| formula | functional | remark | work of separation [J/m²] |
|---|---|---|---|
| MoSi2 (C11b), (211) twin boundary | r²SCAN | not checked against measurements | 3.24 |